First-principles data

[r2SCAN+rVV10] amorphous SiO2 surface with 1.4 free OH/nm², etch step (*O)3Si(OH) + HCl(g) → (*O)2SiCl(OH) + *OH (HCl breaking the Si-O back bond), initial d(Si-O) = 1.62, 1.63, 1.65, 1.66 Å at the reacting Si, 1.66 Å bond broken, cell area 1.45 nm² (remark: this method missed its lab check on barriers; one patch of a glass that a learned potential made; one site of one small amorphous model; the surface is metastable, as it has a lower form): activation energy from the adsorbed state = 0.81 eV, ETS (relative to separated reactants) = 0.42 eV, reverse barrier height = 1.87 eV
[HSE06 on r2SCAN geometries] amorphous In-Ga oxide (In:Ga = 1:1), Ga atom (bonded to 5 O at 1.87 to 2.01 Å), defect-free, quenched sample 5 (remark: such values missed their lab check; a learned potential made the glass): gallium-71 quadrupolar coupling C_Q = -11.9 MHz
[DLPNO-CCSD(T)/CBS//B3LYP-D4 plus ωB97M-V/SMD solvation] the aqueous reaction HBr + Zn(OH)(TeH)(H2O)2 → ZnBr(OH)(H2O)2 + TeH2, undissociated molecules at 1 mol/L in pure water, no explicit solvent (remark: checked against only a few measurements): Gibbs free energy of reaction at 25 °C = -47.7 kJ mol⁻¹
[HSE06 ΔSCF on r2SCAN+rVV10 geometries] hydroxylated monoclinic HfO2(001), with 7.6 bridging OH per nm², O atom (in C5HF6O2; bonded to C; accepting 2 H bonds from O) of reacted hexafluoroacetylacetone (enol) (split into C5HF6O2 (on Hf) and H (on O)), coverage 0.95 per nm² (remark: not checked against measurements; other products may be lower): ΔEB(O 1s) vs. O bonded to C in gas-phase Hhfac = -2.03 eV
[LAK on r2SCAN geometries] amorphous 5:1:3 indium-gallium-zinc oxide, O atom (bonded to 1 In and 2 Zn; 4.00 Å from the defect) at interstitial H (charge +1; as a hydroxyl; nearest metals Ga at 2.5 Å, In at 2.6 Å, In at 2.6 Å, In at 2.9 Å and In at 3.1 Å) (remark: such values missed their lab check; a learned potential made the glass): C_Q(¹⁷O) = 4.03 MHz
[HSE06 on r2SCAN geometries] amorphous In-Ga-Zn oxide (In:Ga:Zn = 2:1:3), Zn atom (bonded to 4 O; 3.22 Å from the defect) at interstitial H (charge +1; as a hydroxyl; nearest metals Zn at 2.4 Å, Zn at 2.5 Å, Zn at 2.6 Å, Ga at 2.9 Å and Zn at 3.2 Å) (remark: such values missed their lab check; a learned potential made the glass; includes a lasting rearrangement of the glass): ⁶⁷Zn NMR quadrupolar coupling parameter C_Q = 19.7 MHz
[r2SCAN] diamond-cubic Ge in Fd-3m, B on Ge's site next to interstitial F, at the measured lattice, charge 0, Cs symmetry, local vibrational mode: the 2nd highest of 4, an asymmetric Ge-B-Ge stretch: ν_harm = 576 cm⁻¹, vibrational wavenumber in the harmonic approximation using a cell with 64 sites and a single k point = 588 cm⁻¹, harmonic vibrational frequency with the defect's ¹¹B replaced by ¹⁰B = 602 cm⁻¹
[PBEsol ΔSCF on r2SCAN+rVV10 geometries] bare C54-TiSi2(001), C atom (in C6MoO5; bonded to O and Mo; C-O 1.18 Å, C-Mo 2.02 Å) of reacted Mo(CO)6 (split into C6MoO5 (on Si and Ti) and O (on Si and Ti)), coverage 0.64 per nm² (remark: its lab check passed, but had no case like this; the thin slab distorts; the surface is metastable, as it has a lower form; other products may be lower): C 1s BE (vs. EF, one-point calibration to experiment) = 286.32 eV